Computed values

Formula, Space group, System, Functional, Remark, Result, experimental value
KNa₂VSe₄, -, "(100) film, ~11 Å thick, indexed on the ordered crystal's axes, outermost Se replaced by Te", HSE06, -, theoretical minimum direct band gap 1.501 eV, -
InAl₃P₂Sb₂, "R3m, #160", -, N12-SX, -, theoretical minimum direct band gap 1.353 eV, -
BiIn₃Te₆, "P2₁/m, #11", "sheet, 1L", HSE06+D3(BJ), -, theoretical minimum direct band gap 0.980 eV, -
ordered Hg₀.₆Zn₀.₄Te(100) surface, "C2, #5", 20.0 Å thick layer, HSE06, -, theoretical minimum direct band gap 1.350 eV, -
Sr₂TeH₂(100) surface, "I4/mmm, #139", 12.3 Å thick layer, PBEsol, -, theoretical minimum direct band gap 0.257 eV, -
MgPb₂SSe₂(100) surface, "Imm2, #44", 8.1 Å thick layer, HSE06, -, theoretical minimum direct band gap 2.158 eV, -
InSe₂, "C2/m, #12", "sheet, 1L", rVV10, -, theoretical minimum direct band gap 0.748 eV, -
Hf₃Zr₂S₂Se₈, "Cm, #8", -, HSE06+D3(BJ), -, theoretical minimum direct band gap 1.361 eV; hole effective mass m_h* harmonically averaged over directions 0.339 mₑ, -
Li₃YAs₂(10-10) surface, "P-3m1, #164", 10.9 Å thick layer, HSE06, -, theoretical minimum direct band gap 0.942 eV, -
Ga₃Al₂As₂Sb₃(100) surface, "I-4m2, #119", 8.4 Å thick layer, PBEsol, "doubtful: the cells may differ in a second way, such as a distortion that only some of them made, so their differences needn't come from the stated change", theoretical minimum direct band gap 0.572 eV, -
K₂LaO₆At(110) surface, "Fm-3m, #225", 9.2 Å thick layer, TASK, -, theoretical minimum direct band gap 1.000 eV, -
AgZn₂BO₄(100) surface, "I-42m, #121", 9.5 Å thick layer, HLE17, -, theoretical minimum direct band gap 1.607 eV, -
Cd₃HgSeTe₃(010) surface, "Cm, #8", 6.8 Å thick layer, HISS, -, theoretical minimum direct band gap 2.225 eV, -
Ga2Al3As2Sb3, R3m, "(11-20) surface, 4.2 Å film", HSE12s, -, theoretical minimum direct band gap 2.140 eV, -
LuAgTe₂, "P-3m1, #164", -, PBEsol, -, theoretical minimum direct band gap 1.048 eV, -
2H-CuAlO₂(10-10) surface, -, 7.4 Å thick layer, PBEsol, -, theoretical minimum direct band gap 2.141 eV, -
BiSbS₃, "C2/m, #12", "sheet, 1L", HSE06+D3, -, theoretical minimum direct band gap 2.086 eV, -
ordered Zr₀.₅Ti₀.₅O₂, -, "(110) film, thickness ≈ 7 Å, indexed as {100} in the underlying tetragonal cell, S substituted for the outermost O", HSEsol, -, theoretical minimum direct band gap 1.928 eV, -
YInSe2, R3m, -, HSE06, -, theoretical minimum direct band gap 2.336 eV; hole effective mass m_h* harmonically averaged over directions 0.238 mₑ, -
BSe, P-3m1, "sheet, 1 layer", HSE06+D3, -, theoretical minimum direct band gap 4.357 eV, -
AgIBr2, C2/m, -, sX-LDA, -, theoretical minimum direct band gap 1.078 eV, -
Al₂PN(010) surface, "Cm, #8", 15.6 Å thick layer, HSE06@PBE, -, theoretical minimum direct band gap 3.433 eV, -
BaBiBO₄(110) surface, "C2/m, #12", 9.5 Å thick layer, r2SCAN, -, theoretical minimum direct band gap 2.870 eV, -
MgZn₃Se₃Te(11-20) surface, "R3m, #160", 10.3 Å thick layer, optB86b-vdW, -, theoretical minimum direct band gap 1.650 eV, -
Na₂ZrSe₃(010) surface, "C2/m, #12", 17.9 Å thick layer, PBEsol, -, theoretical minimum direct band gap 1.028 eV, -
CsBrF₆(11-20) surface, "R-3m, #166", 5.8 Å thick layer, r2SCAN-L, -, theoretical minimum direct band gap 3.968 eV, -
ReSeTe, "F-43m, #216", -, HISS+SOC, -, theoretical minimum direct band gap 0.951 eV, -
ZnO, "I4/m, #87", -, HSEsol, -, theoretical minimum direct band gap 2.674 eV, "ZnO (wurtzite, P63mc): band gap = 3.37 eV (bulk)"
beta-SrCN₂(10-10) surface, -, 5.7 Å thick layer, HSE06, -, theoretical minimum direct band gap 1.720 eV, -
stannite-type Cu₂HgSiTe₄, -, -, BEEF-vdW, -, theoretical minimum direct band gap 0.162 eV, -
ordered Hg₀.₅Zn₀.₅S(010) surface, "Pna2₁, #33", 11.9 Å thick layer, HSE06, -, theoretical minimum direct band gap 2.323 eV, -
ordered Hg₀.₅Zn₀.₅Se(110) surface, "I-42d, #122", 10.4 Å thick layer, PBEsol, -, theoretical minimum direct band gap 0.931 eV, -